DFT results

Within r²SCAN, FeCo2Ga in Fm-3m (at p = 6 GPa) is found to have an average DOS within approximately ±0.2 eV of the Fermi level of 0.328 states/eV per atom, a mean Fermi speed of 5.599 10⁵ m/s, an electron spin polarization in an energy window around EF of 11.38 % and a maximum site-projected spin moment of 2.890 μ_B. Within BEEF-vdW, NbSnPtSe6 in R3 is found to have an average DOS within approximately ±0.2 eV of the Fermi level of 0.396 states/eV per atom. Within PBEsol, SrPdCoAl5 in Imm2 is found to have an average DOS within approximately ±0.2 eV of the Fermi level of 0.484 states/eV per atom, a VRH shear modulus G of 43.90 GPa, a VRH Young's modulus of 111.4 GPa, a Poisson's ratio (Voigt–Reuss–Hill average) of 0.269, a longitudinal sound velocity vl (polycrystalline) of 5.555 km s⁻¹ and a transverse elastic wave velocity in the polycrystal of 3.124 km s⁻¹. Within PBEsol, Hf3Pd2Al3 in P-62m (-2% uniaxial strain along [1-100]) is found to have an average DOS within approximately ±0.2 eV of the Fermi level of 0.565 states/eV per atom, a strain energy of 2.196 meV per atom and a uniaxial stress (tension positive) of -1.835 GPa. Within HSE06, YGe in F-43m is found to have an average DOS within approximately ±0.2 eV of the Fermi level of 1.688 states/eV per atom and a mean Fermi speed of 2.000 10⁵ m/s. Within r²SCAN+SOC, VPd2 in Immm is found to have an average DOS within approximately ±0.2 eV of the Fermi level of 0.808 states/eV per atom and a mean Fermi speed of 4.116 10⁵ m/s. SrAg2Sn2 in Pmmn was studied in r²SCAN+SOC (remark: doubtful), where its average DOS within approximately ±0.2 eV of the Fermi level equals 0.473 states/eV per atom. Within PBEsol, Ti3TaCo4 in P4/mmm is found to have an average DOS within approximately ±0.2 eV of the Fermi level of 1.113 states/eV per atom.